Simulation summary

At the r²SCAN+rVV10 level, an F atom (bonded to Hf of the surface) of reacted SF4 (split into F3S (on Hf and O) and F (on Hf)) on bare monoclinic-phase HfO2 (-111) substrate (θ = 0.76 nm⁻²) (remark: other products may be lower) shows an adsorbate–surface F–Hf bond length of 1.92 Å and a vertical position with respect to the top non-H surface atom prior to adsorption of 0.6 Å. According to r²SCAN+rVV10, an F atom (bonded to Hf; one of 2 alike) of intact adsorbed HfF4 on bare Co(0001) (coverage 1.19 per nm²) has a d(F–Hf) of 1.88 Å and a vertical position with respect to the top non-H surface atom prior to adsorption of 3.6 Å.